Calculated properties

## V_O defect in the interface region of Al2O3 on GaN(0001), 0.8 Å into the amorphous Al2O3 from interface 1, the Ga face, (0001), of GaN against Al2O3, total charge +2, reaction: H in the O vacancy + H on a nearby anion → the vacancy + H2
r2SCAN meta-GGA results
remark: one path at one site in one model; not checked against measurements
barrier for the forward reaction: 1.56 eV
reverse energy barrier: 0.46 eV
reaction energy, ΔE: 1.10 eV

## additional gallium atom in the amorphous InGaZnO4 matrix, charge state +3, E_F at midgap, averaged over the lowest-energy site of each cell
r²SCAN+rVV10 on r²SCAN geometries results
remark: not checked against measurements; a learned potential made the glass
solution energy relative to bulk Ga: -4.17 eV
solution energy relative to an isolated Ga atom: -7.20 eV

## interstitial H in non-crystalline In-Ga oxide of metal ratio In:Ga = 1:2, site-averaged (n = 9), hydroxyl O bound to 1 In and 1 Ga
HSE06 hybrid DFT results
remark: a learned potential made the glass; not checked against measurements
minimum single-hop proton migration barrier to another O, q = +1: 0.85 eV

## unsupported (112) nanosheet comprising 8 cationic layers of t-Hf0.5Zr0.5O2 (P42/nmc), indexed with a = 3.6 Å, b = 3.6 Å, c = 5.2 Å, Hf and Zr on alternating planes, each surface with 1 × (2 Cl in place of one O) per 37 Å²
LDA on r²SCAN+rVV10 geometries results
remark: not checked against measurements; the film left that phase as it relaxed, and what it became depends on the search; rough, as the bare film leaves this phase
reaction energy relative to the bare film per O replaced by 2 Cl, consuming HCl and releasing H2O (negative if favorable): -2.608 eV

## amorphous InGaZnO4 of low density (5.53 g/cm³), O atom (bonded to 1 In, 1 Ga and 1 Zn; 2.90 Å from the defect) at an O vacancy holding two H (charge +2; as one H on metal and a hydroxyl; the missing O was bonded to 2 In, 1 Ga and 1 Zn; nearest metals Ga at 1.7 Å, Zn at 2.0 Å, In at 2.6 Å, In at 2.9 Å and Ga at 3.1 Å)
HSE06 on r²SCAN geometries results
remark: such values missed their lab check; a learned potential made the glass
¹⁷O QCC (C_Q): 5.93 MHz

## diamond cubic silicon, N–Sb complex (N_i–Sb_Si), μ_tot(q = +2) = 0 μB, μ_tot(q = +1) = 1 μB
r2SCAN meta-GGA results
remark: one charge would lose its carrier to a band; this method missed its lab check
(2+/+) double donor level above the valence band: -0.08 eV
(2+/+) double donor level below the conduction band: 0.86 eV

## α-quartz silica [P3_221], Na–C complex (Na_i–C_O), q = -1
r2SCAN meta-GGA results
remark: such values missed their lab check
O 1s initial-state CLS (binding-energy scale, perfect-crystal reference) of one atom at a distance of 4.3 Å from the defect centre: -0.16 eV
O 1s initial-state CLS (binding-energy scale, perfect-crystal reference) of one atom at a distance of 4.4 Å from the defect centre: -1.17 eV
O 1s initial-state CLS (binding-energy scale, perfect-crystal reference) of one atom at a distance of 4.5 Å from the defect centre: -0.08 eV
O 1s initial-state CLS (binding-energy scale, perfect-crystal reference) of one atom at a distance of 5.3 Å from the defect centre: -1.24 eV

## Si(GeH3)F2-H + OH⁻ (aqueous Si-H cleavage, SiGe cluster model), with 3 extra explicit water molecules and 1 M etchant, via an associative route
DLPNO-CCSD(T)/CBS//B3LYP-D4 plus ωB97M-V/SMD solvation results
remark: this method missed its lab check; no saddle was found, so a constrained structure stands in for it
relative Gibbs energy of TS1 (Si-O bond forming and H transfer, 25 °C, separated reactants taken as zero): 45.1 kJ/mol

## Tc–Pd pair (neutral atoms, isolated), lowest-energy state found, ratio of the interatomic potential to the unscreened nuclear repulsion
scalar-relativistic r²SCAN results
remark: not checked against measurements; r2SCAN's free Tc atom has a configuration that isn't the lowest in CCSD(T)
Coulomb screening function at an internuclear distance of 1 Å: 0.00682
Coulomb screening function at an internuclear distance of 1.1 Å: 0.00458
Coulomb screening function at an internuclear distance of 1.2 Å: 0.00307
Coulomb screening function at an internuclear distance of 1.3 Å: 0.00203
Coulomb screening function at an internuclear distance of 1.4 Å: 0.00133
Coulomb screening function at an internuclear distance of 1.5 Å: 0.000871

## β-gallium(III) oxide, B incorporated on the Ga sublattice (B_Ga), tetrahedral Ga site, neutral, B relaxed off the site, 1e20 defects/cm³, axes b < c < a
HSE06 (partly with r²SCAN force constants) + T-matrix and Boltzmann transport results
remark: the same calculation in r2SCAN missed its lab check
lattice thermal conductivity κ_lat in the [100] direction at room temperature: 10.9 W/m·K
κ_ph (∥ b, T = 300 K): 17.1 W/m·K
lattice thermal conductivity perpendicular to the ab plane at room temperature: 14.3 W/m·K

## bare molybdenum (110) facet, etch step CH3Cl(g) → CH3 (on 3 Mo) + Cl (on 3 Mo) (CH3Cl breaking its C-Cl bond), 1.12 nm² supercell
r²SCAN+rVV10 results
remark: its electronic state is in doubt
Bader charge of the reacting Mo atom at the transition state: 0.13 e
Bader charge of the reacting C atom at the transition state: -0.03 e
Bader charge of the reacting Cl atom at the transition state: -0.53 e

## substrate-free 1L 2H-MoSe2 with one Ni adatom
HSE06 hybrid DFT results
remark: not checked against measurements
binding energy of the free neutral atom to the sheet (positive if bound): 1.53 eV

## gallium arsenide [F-43m], pulled along [111] under a steady isostatic pressure of 8 GPa, otherwise free to deform, stress and strain zeroed after pressurization
DFT (PBEsol) results
true axial stress σ_t under 1% tensile strain: 1.52 GPa
true axial stress σ_t under 2.5% tensile strain: 3.82 GPa
true axial stress σ_t under 5% tensile strain: 7.57 GPa
true axial stress σ_t under 7.5% tensile strain: 11.1 GPa
true axial stress σ_t under 10% tensile strain: 14.3 GPa
true axial stress σ_t under 12.5% tensile strain: 17.1 GPa

## perovskite compound LaGaO3, relaxed to zero stress, Pnma symmetry, referred to the pseudocubic cell with a ≤ b ≤ c
PBEsol on r²SCAN+rVV10 geometries results
remark: not checked against measurements
mean Born effective charge Z*_aa of La: 4.14 e
average La Born charge Z* parallel to b: 4.41 e
average c-axis Born charge of lanthanum: 4.41 e
mean Born effective charge Z*_aa of Ga: 3.36 e
average Ga Born charge Z* parallel to b: 3.33 e
average c-axis Born charge of gallium: 3.33 e

## bixbyite indium(III) oxide, diffusion of In-site La via In vacancies, path: the lowest for long-range travel, charge -3
r2SCAN meta-GGA results
remark: a rival form or path lies close; not checked against measurements
lowest principal value of the migration dipole tensor, P_saddle − ⟨P_ground⟩ with the ground state averaged over its orientations (positive when it dilates the lattice): -3.5 eV
intermediate principal value of the saddle-point elastic dipole tensor relative to the orientation-averaged ground state (positive = expansive): 3.9 eV
largest principal value of the saddle-point elastic dipole tensor relative to the orientationally averaged ground-state dipole tensor (positive for lattice expansion): 10.1 eV

## layered hexagonal ZnO with buckling suppressed by constraint, in-plane cell vectors of the wurtzite phase's (0001) plane scaled by +3% biaxial strain
HSE06 on r²SCAN+rVV10 geometries results
remark: this method missed its lab check
calculated band gap E_g: 2.86 eV

## niobium [Im-3m], free-standing [110] nanowire (d = 1.09 nm), periodic cell of 24 atoms, current parallel to the wire at 300 K, weighted by atomic-sphere projections
r2SCAN meta-GGA results
remark: magnetic here, unlike the bulk, perhaps spuriously; functionals differ widely on its moments; the k-mesh may miscount a channel
fraction of the ballistic conductance carried by undercoordinated atoms: 81.0 %

## H interstitial in amorphous In-Ga-Zn-O (In:Ga:Zn = 1:2:1), model 8 (171 atoms/cell)
HSE06 + transition-state theory with r²SCAN prefactors results
remark: a learned potential made the glass; the activation energy is too high, to judge by measurements
common logarithm of the defect's effective diffusion coefficient in cm² s⁻¹, 100 °C, E_F = E_C, trapping at charge -1 included: -23.3
common logarithm of the defect's effective diffusion coefficient in cm² s⁻¹, 200 °C, E_F = E_C, trapping at charge -1 included: -18.6
common logarithm of the defect's effective diffusion coefficient in cm² s⁻¹, 300 °C, E_F = E_C, trapping at charge -1 included: -15.5
common logarithm of the defect's effective diffusion coefficient in cm² s⁻¹, 400 °C, E_F = E_C, trapping at charge -1 included: -13.3

## reaction Si2H6* → SiH3SiH2* + H* on Ni/Si-terminated NiSi(111) precovered with 1.9 acac per nm², 1.54 nm² cell, acac: acetylacetonate
harmonic transition-state theory on RPBE//rev-vdW-DF2 results
remark: getting through the layer probably has a higher barrier; no saddle, as the path falls straight to the products
log10 of the reverse rate constant in s⁻¹ at 300 °C, per site at unit coverages: 1.4
decadic logarithm of the reactive sticking coefficient at 300 °C in the absence of blocking by the layer: -10.4

## hydroxylated m-ZrO2(-111) slab carrying 4.5 bridging OH per nm², MoO2Cl2 adsorbed on a full inhibitor layer of butylphosphonic acid (bound by BuPO3H2 + OH* → PC4H10O3* + H2O; 4.5 per nm²), less one molecule per cell,, surface cell area 1.33 nm²
HSE06-D3(BJ)//r²SCAN+rVV10 results
remark: not checked against measurements; includes a rearrangement of the surface; the reference layer relaxed to a lower form
energy of molecular adsorption, with negative values meaning bound: -1.02 eV

## 180° ferroelectric domain wall lying in the (11-20) plane of wurtzite InN, armchair 180° wall, a-lattice strained biaxially by -2%, ⊥ P_s
r2SCAN meta-GGA results
remark: not checked against measurements; one structure has almost no gap
σ_DW: 271.2 mJ/m²
DW migration barrier (whole wall, one step): 254.6 mJ/m²

## bare monoclinic HfO2(-111), etch step *Hf + *OH + HBr(g) → *Hf-Br + H2O(g) (HBr turning OH into H2O; once the site has reacted with 1 HBr), 1.31 nm² cell
r²SCAN+rVV10 results
remark: not checked against measurements; other bonds change too
overall energy barrier, desorption included (largest energy rise from any state to any later state): 0.73 eV

## single ruthenium atom on the (211) face of tungsten
transition-state theory on PBEsol results
remark: the same calculation in r2SCAN+rVV10 missed its lab check on barriers
hop frequency per pathway in the easiest direction at 25 °C: 1.6 s⁻¹
hop frequency per pathway in the easiest direction at 100 °C: 460 s⁻¹
hop frequency per pathway in the easiest direction at 250 °C: 290000 s⁻¹
hop frequency per pathway in the easiest direction at 400 °C: 1e+07 s⁻¹

## YAl3N4 [Cm], interstitial Ru, an ordered alloy
r²SCAN with HSE06 band edges results
remark: a lower state may be missing; such peaks were too low in GaN
emission peak energy for radiative hole capture in charge state 0: 1.26 eV